Ca1 O9 Ti4 (P4/n, tetragonal); r2SCAN+rVV10; energy of formation -3.31 eV per atom
As1 In3 Se3 (Cm, monoclinic); r2SCAN+rVV10; energy of formation -0.57 eV per atom
Ho3 S2 Si1 (Immm, orthorhombic); r2SCAN; energy of formation -1.88 eV per atom
α-Sr<sub>2</sub>VO<sub>4</sub>; r2SCAN; energy of formation -3.04 eV per atom
As2 Cu1 Tb1 (P4/nmm, tetragonal); PBEsol; energy of formation -0.88 eV per atom
As2 O6 Sr1 (P-31m, trigonal); r2SCAN; energy of formation -1.93 eV per atom
Al3 Cu12 Si1 (P4/mmm, tetragonal); r2SCAN; energy of formation -0.16 eV per atom
Co1 Pd2 Te2 (Ibam, orthorhombic); r2SCAN; energy of formation -0.23 eV per atom